Simulation summary

crystal	symmetry	case	method	result
CsRbHOCl	Cm	neutral chlorine-site vacancy, vs. pure elements, 30 atoms/cell	r2SCAN meta-GGA	E_f 4.8 eV
Hf4SbAsP2(11-20) slab	P-6m2	3.7 Å thick layer	r2SCAN meta-GGA	D(E) averaged from about 0.2 eV below to about 0.2 eV above E_F 0.465 states/eV per atom